Calculated properties

We ran r²SCAN+rVV10 on Sc2MnRb3Se6 in C2/m, No. 12 and found that its Rb 4p electron count per atom (filled states) is 6.0, its VBM-referenced center of mass of the occupied Rb 4p partial DOS is -11.25 eV, its Mn 3d electron count per atom (filled states) is 5.3, its VBM-referenced center of mass of the occupied Mn 3d partial DOS is -3.15 eV, its Sc 3d electron count per atom (filled states) is 1.6 and its Se 4p electron count per atom (filled states) is 5.0.

We ran r²SCAN on ScCu3S3 in R-3, No. 148 and found that its Vzz(Cu) is 1.18 ×10²¹ V/m², its ηQ(Cu) is 0.63, its Cu quadrupolar coupling constant CQ (absolute value) is 6.28 MHz, its highest nuclear quadrupole resonance frequency of copper is 3.34 MHz, its Vzz(Sc) is 0.68 ×10²¹ V/m² and its ηQ(Sc) is 0.00.

We ran r²SCAN on Ag2SrSiS4 in I222, No. 23 and found that its Vzz(Ag) is 11.9 ×10²¹ V/m², its ηQ(Ag) is 0.95, its Vzz(Sr) is -3.40 ×10²¹ V/m², its ηQ(Sr) is 0.14, its Sr quadrupolar coupling constant CQ (absolute value) is 25.1 MHz and its highest nuclear quadrupole resonance frequency of strontium is 4.18 MHz.

We ran r²SCAN on Zr6InBi in Amm2 and found that its E_form is -0.27 eV per atom.